First-principles data

HSE06 run on WTeSe in Pnma, orthorhombic finished: computed band gap = 1.43 eV
HSE06 run on Cu2BeGeS4 in I-42m, tetragonal finished: computed band gap = 1.53 eV
r2SCAN run on Na4CuCl5 in C2/m, monoclinic finished: computed band gap = 3.36 eV
HSE06 run on NaLiCuPO4 in P32, trigonal finished: computed band gap = 4.14 eV